First-principles data

1. gaseous Ru(C6H6)(cod)⁺, doublet, cation of: (benzene)(1,5-cyclooctadiene)ruthenium: ωB97X-D3(BJ) vibrational zero-point energy 7.877 eV